When cubic Hf2C in Fd-3m, #227 is calculated with r2SCAN meta-GGA, the magnetic moment per atom is 0.0 μB per atom.

When orthorhombic RhIrSi in Pnma, #62 is calculated with r2SCAN meta-GGA, the magnetic moment per atom is 0.0 μB per atom.

When CsCu3I4 in P2 is calculated with r2SCAN+rVV10, the magnetic moment per atom is 0.0 μB per atom.

When rhombohedral MnNi3 in R-3m, #166 is calculated with r2SCAN meta-GGA, the magnetic moment per atom is 1.4 μB per atom. Experimentally, MnNi3 (Cu3Au(L1_2) type, ordered, Pm-3m) has a saturation moment per atom of 1.1 μB (extrapolated to 0 K, highest reported value).

We ran DFT (PBE) on orthorhombic Rh2Te3 in Pbcn, #60 and found that its magnetic moment per atom is 0.0 μB per atom.

When RbNiWCl6 in P2221 is calculated with r2SCAN+U+rVV10, the magnetic moment per atom is 0.0 μB per atom.

We ran r2SCAN meta-GGA on tetragonal Li4RhO4 in P4_2/mcm, #132 (remark: the magnetic order is undecided) and found that its magnetic moment per atom is 0.0 μB per atom.

We ran HSE06 hybrid DFT on tetragonal FeSbO4 (iron antimonate) in P-42_1m, #113 and found that its magnetic moment per atom is 0.0 μB per atom.

When KTaN2 in R-3m is calculated with DFT (PBE), the magnetic moment per atom is 0.0 μB per atom.

We ran r2SCAN meta-GGA on CaSbO2Cl in P21/m and found that its magnetic moment per atom is 0.0 μB per atom.

When monoclinic CaFeAs2 in P2_1/m, #11 is calculated with r2SCAN meta-GGA, the magnetic moment per atom is 0.0 μB per atom.

We ran DFT (PBE) on tetragonal MgW4Pt5 in P4/m, #83 and found that its magnetic moment per atom is 0.0 μB per atom.

We ran r2SCAN+U on MgVF4 in Cmmm and found that its magnetic moment per atom is 0.0 μB per atom.

When cubic Cu4TiSe4 in P-43m, #215 is calculated with r2SCAN meta-GGA, the magnetic moment per atom is 0.0 μB per atom.

When orthorhombic VCoAs in Pnma, #62 is calculated with r2SCAN meta-GGA, the magnetic moment per atom is 0.0 μB per atom.

When cubic Ce3AlCl3 in Pm-3m, #221 is calculated with r2SCAN meta-GGA, the magnetic moment per atom is 0.2 μB per atom.